compound  system  functional  remark  log₁₀ of the net reaction rate per surface site (s⁻¹) at 150 °C, side reactions ignored  log₁₀ of the net reaction rate per surface site (s⁻¹) at 250 °C, side reactions ignored  log₁₀ of the net reaction rate per surface site (s⁻¹) at 350 °C, side reactions ignored
a-SiO2 with a surface OH coverage of 4.1 per nm²  reaction O-H* + Mo(NtBu)2(NMe2)2 → O-Mo(NtBu)2(NMe2)* + HNMe2 (Mo(NtBu)2(NMe2)2 = bis(tert-butylimido)bis(dimethylamido)molybdenum) at a full inhibitor layer of acetic acid (bound by AcOH + OH* → C2H3O2* + H2O; 3.4 per nm²), at a gas pressure of 10 Pa, in a 1.45 nm² simulation cell  transition-state theory on HSE06-D3(BJ)//r2SCAN+rVV10  not checked against measurements; an unconfirmed saddle; one patch of a glass that a learned potential made; the separated products may be too high; the slab has a lower form; with estimated vibrations  -6.6  -6.5  -6.4